Calculated properties

gallium(III) arsenide (GaAs), Ga-on-As antisite paired with an As vacancy, charge +1
functional: DFT-r2SCAN
remark: such values missed their lab check, which had only other elements; one k-point can split like atoms by about 0.3 eV
ΔEB(Ga 2p) w.r.t. perfect bulk (initial-state approx., 1 atom, 1.4 Å from defect center): 0.12 eV
ΔEB(Ga 2p) w.r.t. perfect bulk (initial-state approx., 1 atom, 1.6 Å from defect center): -0.17 eV
mean initial-state Ga 2p binding energy shift of 2 atoms at 3.2 Å from the defect centre, relative to the pristine crystal: 0.81 eV
mean initial-state Ga 2p binding energy shift of 2 atoms at 3.4 Å from the defect centre, relative to the pristine crystal: -0.26 eV
ΔEB(Ga 2p) w.r.t. perfect bulk (initial-state approx., 1 atom, 3.5 Å from defect center): 0.31 eV
ΔEB(Ga 2p) w.r.t. perfect bulk (initial-state approx., 1 atom, 5.0 Å from defect center): 0.81 eV

β-Ga2O3 (space group C2/m), Al on Ga's site next to interstitial Li, charge +1, on the Ga site with 6 O at 1.94 to 2.07 Å
functional: DFT-r2SCAN
remark: such values missed their lab check, which had only other elements
ΔEB(Ga 2p) w.r.t. perfect bulk (initial-state approx., 1 atom, 2.5 Å from defect center): 0.61 eV
ΔEB(Ga 2p) w.r.t. perfect bulk (initial-state approx., 1 atom, 2.6 Å from defect center): 0.49 eV
ΔEB(Ga 2p) w.r.t. perfect bulk (initial-state approx., 1 atom, 3.4 Å from defect center): 0.49 eV
ΔEB(Ga 2p) w.r.t. perfect bulk (initial-state approx., 1 atom, 3.7 Å from defect center): 0.65 eV

wurtzite GaN (space group P63mc), Zn on Ga's site next to a vacancy of N, charge 0
functional: DFT-r2SCAN
remark: such values missed their lab check, which had only other elements
mean initial-state Ga 2p binding energy shift of 3 atoms at 2.4 Å from the defect centre, relative to the pristine crystal: 0.57 eV
mean initial-state Ga 2p binding energy shift of 3 atoms at 4.0 Å from the defect centre, relative to the pristine crystal: -0.10 eV

gallium(III) antimonide (GaSb), Sb vacancy paired with interstitial H, charge 0
functional: DFT-r2SCAN
remark: such values missed their lab check, which had only other elements; one k-point can split like atoms by about 0.3 eV
ΔEB(Ga 2p) w.r.t. perfect bulk (initial-state approx., 1 atom, 2.1 Å from defect center): -0.65 eV
mean initial-state Ga 2p binding energy shift of 2 atoms at 2.4 Å from the defect centre, relative to the pristine crystal: 0.33 eV
ΔEB(Ga 2p) w.r.t. perfect bulk (initial-state approx., 1 atom, 3.3 Å from defect center): 0.61 eV
mean initial-state Sb 3d binding energy shift of 3 atoms at 3.9 Å from the defect centre, relative to the pristine crystal: -0.11 eV
mean initial-state Sb 3d binding energy shift of 2 atoms at 4.0 Å from the defect centre, relative to the pristine crystal: 0.00 eV
Sb 3d BE(defective) − BE(pristine), initial state only, 2-atom mean for the lower-valued of 2 kinds of site at 4.4 Å from the defect centre: -0.09 eV